At the GGA-PBEsol level, Mg2HgZnSe4 [R3m] (at the lattice parameters of Mg2HgZnS4) shows a theoretical band gap of 0.86 eV.